We ran r²SCAN+rVV10 on rhombohedral TlPrTe₂ (R-3m) and found that its volume is 37 Å³/atom.
We ran r²SCAN on a (1 0 3) slab of orthorhombic TlP (P2₁2₁2₁) and found that its surface formation energy is 0.1 J m⁻².